First-principles data

| compound | symmetry | theory | result |
|---|---|---|---|
| tetragonal VO(H$_{2}$PO$_{4}$)$_{2}$ | P4/ncc, tetragonal | r2SCAN+U | O 2p PDOS per atom integrated over occupied states 5.0; normalized first moment of the occupied O 2p projected density of states about the VBM -4.41 eV |
| cubic ScCuAgGa | F-43m, cubic | r²SCAN | Ga 4s PDOS per atom integrated over occupied states 1.3; band center ε_4s − E$_{F}$ of occupied Ga states -6.89 eV; Ga 4p PDOS per atom integrated over occupied states 2.9; band center ε_4p − E$_{F}$ of occupied Ga states -2.91 eV |
| cubic AuIr$_{5}$S$_{8}$ | F-43m, cubic | r²SCAN | Au 5d PDOS per atom integrated over occupied states 9.5; band center ε_5d − E$_{F}$ of occupied Au states -4.30 eV; Ir 5d PDOS per atom integrated over occupied states 7.6; band center ε_5d − E$_{F}$ of occupied Ir states -3.19 eV; S 3p PDOS per atom integrated over occupied states 4.4; band center ε_3p − E$_{F}$ of occupied S states -5.03 eV |
| monoclinic Ta$_{2}$Mo$_{9}$ | C2/m, monoclinic | r²SCAN | Ta 5d PDOS per atom integrated over occupied states 3.9; band center ε_5d − E$_{F}$ of occupied Ta states -2.55 eV; Mo 4d PDOS per atom integrated over occupied states 5.2; band center ε_4d − E$_{F}$ of occupied Mo states -2.71 eV |